Simulation summary

With r²SCAN, we obtain for Al1 Cs3 O3 (P2_1/c) an electron effective mass m* of 0.51 m₀. Calculations on O8 Sn1 Ta2 Zn2 (C2/c) with r²SCAN yield an electron effective mass m* of 5.10 m₀. Calculations on BaCaSn2O6 (Pmn21) with r²SCAN yield an electron effective mass m* of 0.34 m₀. Calculations on Cs2Hg3Ge2S8 (P-1) with r2SCAN+rVV10 yield an electron effective mass m* of 0.36 m₀.